Computed values

When an O atom (bonded to 2 In and 1 Ga; 3.51 Å from the defect) at interstitial H (charge +1; as a hydroxyl; nearest metals Ga at 2.4 Å, In at 2.7 Å, Ga at 2.8 Å, Zn at 2.9 Å and Ga at 2.9 Å) in InGaZnO4 (amorphous, low density, 5.53 g/cm³) is calculated with r2SCAN (remark: not checked against measurements; a learned potential made the glass; without the cell's charged background, about 0.2 eV higher per unit of positive charge; with the core hole its sign may differ), the O 1s binding energy shift in the initial-state approximation, relative to the O mean in the pristine film is 0.12 eV and the initial-state chemical shift of the O 1s XPS binding energy from the same atom's defect-free value is 0.07 eV.
When an O atom (bonded to 4 In; to 3 In without the defect; 3.67 Å from the defect) at interstitial H (charge -1; as a hydroxyl; nearest metals In at 2.4 Å, In at 2.5 Å, In at 2.6 Å, In at 2.7 Å and In at 2.9 Å) in In-Ga-Zn oxide (amorphous, 10:1:1 metal atomic ratio) is calculated with r2SCAN (remark: not checked against measurements; a learned potential made the glass; the structure isn't a minimum in HSE06; it may ionize in a larger cell; metals trap two of the electrons, and in HSE06 such forms are almost never as stable as charge +1; includes a lasting rearrangement of the glass; without the cell's charged background, about 0.2 eV higher per unit of positive charge; with the core hole its sign may differ), the O 1s binding energy shift in the initial-state approximation, relative to the O mean in the pristine film is 0.15 eV and the initial-state chemical shift of the O 1s XPS binding energy from the same atom's defect-free value is 0.16 eV.